Calculated properties

Crystal	System	Theory	Remark	Result
H-terminated Si(100)-(2×1) (one H per dimer atom) after addition of 1.7 HF per nm²	recoil ejection of SiF2 from the surface, kick along the outward normal to the group SiF2 as a whole, which has 2 Si-Si bonds to the surface and whose Si lies 1.38 Å below the highest atom, 1.18 nm² cell at 0 K, one trajectory after a recoil of 5.86 eV	r2SCAN molecular dynamics	-	change in potential energy ΔU at t = 13.3 fs 0.83 eV; change in potential energy ΔU at t = 26.8 fs 2.05 eV; change in potential energy ΔU at t = 46.3 fs 3.57 eV; change in potential energy ΔU at t = 77.8 fs 4.75 eV; change in potential energy ΔU at t = 136.3 fs 4.53 eV; change in potential energy ΔU at t = 200.8 fs 4.73 eV
dimerized Si₀.₅Ge₀.₅(100) (2×1) precovered with one H per dimer atom and loaded with an additional 3.3 HCl per nm²	recoil ejection of GeH2 from the surface, kick along the outward normal to the group GeH2 as a whole, which has 2 Ge-Ge bonds to the surface and whose Ge lies 3.37 Å below the highest atom, 1.22 nm² cell at 0 K, one trajectory after a recoil of 5.147 eV	r2SCAN molecular dynamics	-	change in potential energy ΔU at t = 16.19 fs 0.94 eV; change in potential energy ΔU at t = 31.59 fs 2.20 eV; change in potential energy ΔU at t = 53.43 fs 3.35 eV; change in potential energy ΔU at t = 92.95 fs 3.64 eV; change in potential energy ΔU at t = 147.29 fs 3.67 eV; change in potential energy ΔU at t = 197.07 fs 3.59 eV
m-HfO₂(1̄11) fluorinated to 18.3 F atoms/nm²	one impact of a neutral 35 eV Ar atom, incident along the normal, on a line that passes 1.14 Å from F 1.0 Å above the top and 1.30 Å from Hf 0.5 Å below the top, slab at 0 K, depths below the host's highest atom, negative above it	r2SCAN molecular dynamics	one trajectory, not a mean	change in potential energy ΔU at t = 1 fs -0.02 eV; change in potential energy ΔU at t = 6 fs 0.10 eV; change in potential energy ΔU at t = 11 fs 1.27 eV; change in potential energy ΔU at t = 16.3 fs 5.89 eV; change in potential energy ΔU at t = 18.5 fs 7.29 eV; change in potential energy ΔU at t = 22.2 fs 6.88 eV
clean (100) surface of tungsten	one impact of a neutral 25 eV He atom, incident along the normal, on a line that passes 1.18 Å from W at the top and 1.37 Å from W 1.5 Å below the top, slab at 0 K, depths below the host's highest atom, negative above it	r2SCAN molecular dynamics	one trajectory, not a mean	change in potential energy ΔU at t = 0.4 fs 0.03 eV; change in potential energy ΔU at t = 2.2 fs 0.12 eV; change in potential energy ΔU at t = 4.1 fs 0.33 eV; change in potential energy ΔU at t = 6 fs 1.01 eV; change in potential energy ΔU at t = 8 fs 4.48 eV; change in potential energy ΔU at t = 10.1 fs 6.23 eV
clean (111) surface of copper	one impact of a neutral 50 eV Ar atom, incident along the normal, aimed at a point 0.1 Å from the middle of the widest gap between the top atoms, on a line that passes 1.36 Å from Cu at the top and 1.47 Å from Cu at the top, slab at 0 K, depths below the host's highest atom, negative above it	r2SCAN molecular dynamics	one trajectory, not a mean	change in potential energy ΔU at t = 22.7 fs 20.59 eV; change in potential energy ΔU at t = 29.2 fs 17.17 eV; change in potential energy ΔU at t = 90.4 fs 26.40 eV; change in potential energy ΔU at t = 213.7 fs 20.02 eV; change in potential energy ΔU at t = 301.7 fs 16.57 eV; change in potential energy ΔU at t = 353 fs 15.10 eV
bare Mo(110)	one impact of a neutral 25 eV Ar atom, incident along the normal, aimed at a point 0.1 Å from the middle of the widest gap between the top atoms, on a line that passes 1.56 Å from Mo at the top and 1.72 Å from Mo at the top, slab at 0 K, depths below the host's highest atom, negative above it	r2SCAN molecular dynamics	one trajectory, not a mean	change in potential energy ΔU at t = 489.8 fs 7.79 eV
α-cristobalite SiO2(101) with 4.9 single silanols per nm², then modified (added HCl: 0.6 per nm²)	recoil ejection of Cl from the surface, kick along the outward normal to the Cl atom, which has 1 Cl-Si bond to the surface and lies 1.59 Å below the highest atom, 1.63 nm² cell at 0 K, one trajectory after a recoil of 6.793 eV	r2SCAN molecular dynamics	-	change in potential energy ΔU at t = 101.79 fs 5.51 eV
clean (111) surface of platinum	one impact of a neutral 4 eV Xe atom, incident at 45° from the normal, on a line that passes 1.59 Å from Pt at the top and 1.69 Å from Pt at the top, slab at 0 K, depths below the host's highest atom, negative above it	r2SCAN molecular dynamics	one trajectory, not a mean	change in potential energy ΔU at t = 1.3 fs -0.07 eV; change in potential energy ΔU at t = 27.2 fs -0.10 eV; change in potential energy ΔU at t = 53.6 fs -0.11 eV; change in potential energy ΔU at t = 80.2 fs 0.02 eV; change in potential energy ΔU at t = 107.7 fs 0.48 eV; change in potential energy ΔU at t = 137.3 fs 1.44 eV
monolayer of MoS2, then modified (added O: 5.7 per nm²)	recoil ejection of MoO6S from the surface, kick along the outward normal to the group MoO6S as a whole, which has 1 Mo-O bond to the surface and whose Mo lies 2.66 Å below the highest atom, 1.40 nm² cell at 0 K, one trajectory after a recoil of 2.389 eV	r2SCAN molecular dynamics	may be off, as the trajectory didn't conserve energy well	change in potential energy ΔU at t = 38.04 fs 0.72 eV; change in potential energy ΔU at t = 92.04 fs 1.41 eV; change in potential energy ΔU at t = 170.04 fs 1.64 eV
initially adsorbate-free TiN(100) slab with F added at an areal density of 1.4 nm⁻²	recoil ejection of F from the surface, kick along the outward normal to the F atom, which has 1 F-Ti bond to the surface and is outermost, 0.71 nm² cell at 0 K, one trajectory after a recoil of 6.416 eV	r2SCAN molecular dynamics	the fragment may still share charge with the slab where its flight was stopped	change in potential energy ΔU at t = 6.9 fs 1.17 eV; change in potential energy ΔU at t = 14.78 fs 2.50 eV; change in potential energy ΔU at t = 22.28 fs 3.31 eV; change in potential energy ΔU at t = 32.41 fs 3.93 eV; change in potential energy ΔU at t = 43.48 fs 4.14 eV
bare α-Al2O3(0001)	recoil ejection of Al from the surface, kick 25° from the outward normal at a random open azimuth to the Al atom, which has 3 Al-O bonds to the surface and is outermost, 1.37 nm² cell at 0 K, one trajectory after a recoil of 18.42 eV	r2SCAN molecular dynamics	-	change in potential energy ΔU at t = 5.58 fs 1.94 eV; change in potential energy ΔU at t = 10.81 fs 5.19 eV; change in potential energy ΔU at t = 16.75 fs 7.98 eV; change in potential energy ΔU at t = 23.59 fs 10.05 eV; change in potential energy ΔU at t = 31.2 fs 11.64 eV; change in potential energy ΔU at t = 41.18 fs 12.96 eV
C(0001) (graphite)	one impact of a neutral 5 eV Ar atom, incident at 45° from the normal, on a line that passes 1.90 Å from C at the top and 1.47 Å from C at the top, slab at 0 K, depths below the host's highest atom, negative above it	r2SCAN molecular dynamics	the total energy wasn't well conserved; one trajectory, not a mean	change in potential energy ΔU at t = 1.3 fs -0.03 eV; change in potential energy ΔU at t = 15.6 fs 0.08 eV; change in potential energy ΔU at t = 28.6 fs 0.59 eV; change in potential energy ΔU at t = 44.2 fs 1.56 eV; change in potential energy ΔU at t = 49.4 fs 1.76 eV; change in potential energy ΔU at t = 62.4 fs 1.80 eV